| Compound | Space group | Case | Method | Remark | Result |
|---|---|---|---|---|---|
| Ag1 In1 Se1 Te1 | Pc, #7 | - | HSE | - | calculated band gap 1.09 eV |
| La3Rh2Ga3 | P-62m | - | SevenNet-0 (machine-learned potential) | - | bulk modulus 62 GPa |
| Al1 In3 N8 Sc4 | R3m, #160 | - | DD-r²SCANH | - | calculated widest gap near the Fermi level 2.226 eV; calculated gap between filled and empty levels 2.226 eV |
| Al3 Ni12 V2 Zr13 | P1, #1 | close pair | GGA-PBEsol | - | shortest distance between the two V atoms 3.301 Å |
| Cl1 I1 Rb1 | P-1, #2 | Cs_Rb defect, 1 in 10 | vdW-DF-C09 | - | calculated widest gap near the Fermi level 1.871 eV; calculated gap between filled and empty levels 1.871 eV |
| Ga2 In1 Sn1 | P4/nmm, #129 | (101)-oriented surface, 8.2 Å film | r²SCAN | - | work function 4.02 eV |
| Ba2 Bi2 In3 | C2/m, #12 | (100)-oriented surface, 17.3 Å film | GGA-PBEsol | - | mean distance to the nearest neighbour 3.203 Å; distance between the film's outermost nuclei 15.06 Å; shortest distance between two atoms 2.945 Å |
| TaIr2Cu | P4/mmm | - | r²SCAN+SOC | - | density of states within about 0.4 eV of the Fermi level 0.268 states/eV per atom |
| NbS2H | R3m | sheet, 2 layers | HSE06+D3 | - | calculated band gap 2.76 eV |
| Al2 Ti1 V1 | P4/mmm, #123 | (110)-oriented surface, 7.7 Å film | r²SCAN | - | mean distance to the nearest neighbour 2.662 Å; distance between the film's outermost nuclei 5.873 Å; shortest distance between two atoms 2.575 Å |
| Ba1 F12 Rh2 | P-1, #2 | - | PBEsol+DMFT | - | largest lasting moment of a d shell in the paramagnet 1.669 μB; largest instantaneous moment of a d shell 2.032 μB |
| ZrPt2Si2 | P4/nmm | - | r²SCAN | - | lattice constant a 3.902 Å; lattice constant c 10.60 Å; density 11.06 g/cm³; mean distance to the nearest neighbour 2.496 Å; shortest distance between two atoms 2.338 Å |
| Sb2 Ti1 V5 | P-4m2, #115 | neutral Hᵢ defect, 32-atom cell, from the pure elements | LDA | doubtful: it includes the strain energy of another functional's geometry | formation energy -0.95 eV |
| Cs1 S3 V1 | P-1, #2 | Ba_Cs defect, 25% Ba | GGA-PBEsol | - | density of states within about 0.4 eV of the Fermi level 0.335 states/eV per atom; spin polarisation near the Fermi level -4.27 %; net spin moment of the cell 0.972 μB; largest spin moment on one atom 0.655 μB |
| Ti5TaRu6 | Immm | - | GGA-PBEsol | - | volume 14.4 Å³ per atom |
| Al1 Ti3 Zn1 | Cmcm, #63 | (001)-oriented surface, 7.8 Å film | HSE12 | doubtful: it includes the strain energy of another functional's geometry | surface energy 2.00 J/m² |
| GeC (germanium carbide) | P4₂/mnm, #136 | - | WC | - | electron effective mass 0.36 electron masses |
| CsSrBi | P4/nmm | In substituting for Sr, 1 in 8 | r²SCAN | - | lattice constant a 5.712 Å; lattice constant c 9.090 Å; mean distance from the doped site to its 4 nearest neighbours 3.285 Å; change in volume per atom -2.313 % |
| SnPtO4 | I41md | Fe substituting for Pt, 12.5% Fe | r²SCAN | doubtful: the moment doesn't fit the electron count, so bands are partly filled on this k-mesh | net spin moment of the cell 5.826 μB; largest spin moment on one atom 4.035 μB |
| Cu2 P1 Se4 | I-42m, #121 | - | SevenNet-l3i5 (machine-learned potential) | - | bulk modulus 34 GPa |
| Nb1 Pd7 | I4/mmm, #139 | (100)-oriented surface, 3.9 Å film | r²SCAN+SOC | - | density of states within about 0.2 eV of the Fermi level 0.595 states/eV per atom |
| Mg3 Rh4 Ti1 | P4/mmm, #123 | Pd_Rh defect, 1 in 16 | r²SCAN | - | lattice constant a 4.347 Å; lattice constant c 6.200 Å; mean distance from the doped site to its 14 nearest neighbours 2.858 Å; change in volume per atom 0.345 % |
| NbSe2 | P63/mmc | Ir substituting for Nb (site 2 of 2), 1 in 12 | r²SCAN+D3(BJ) | - | density of states within about 0.4 eV of the Fermi level 0.581 states/eV per atom |
| Co1 Ni2 Pt2 Si4 | P3m1, #156 | - | r²SCAN+rVV10 | - | formation energy -0.30 eV per atom |
| Al3 Co1 Ta2 | P6₃/mmc, #194 | - | r²SCAN | - | lowest optical phonon at the zone centre (negative if imaginary) 71.84 cm⁻¹ |
| Ge1 Si1 Ti1 | Pm, #6 | - | WC | doubtful: the average over energy may be far from the value at the Fermi level itself, and can even change the other way | density of states within about 0.4 eV of the Fermi level 0.337 states/eV per atom |
| Ga5 Mn2 | P4/mbm, #127 | vanadium substituting for manganese, 1 in 12 | PBEsol+DMFT | - | largest lasting moment of a d shell in the paramagnet 2.257 μB; largest instantaneous moment of a d shell 2.777 μB |
| Ag1 Br1 Cl1 | P2₁/m, #11 | isolated sheet, 2 layers | r²SCAN+D3(BJ) | - | work function 6.73 eV |
| Ga1 Ge1 Pt1 | F-43m, #216 | (110)-oriented surface, 10.5 Å film | WC | doubtful | density of states within about 0.2 eV of the Fermi level 0.401 states/eV per atom |
| BaPt4Si4 | - | (100) film, about 13 Å thick (on the ordered crystal's own axes) | HISS+SOC | - | density of states within about 0.2 eV of the Fermi level 0.260 states/eV per atom |
| Cu2 Fr1 Rb1 Te2 | Cm, #8 | - | GGA-PBEsol | - | transverse speed of sound in a polycrystal 1.248 km/s; elastic Debye temperature 129.3 K |
| TiNb2Ru3 | P-3m1 | (11-20) surface, 4.4 Å film | r²SCAN | - | work function 4.37 eV |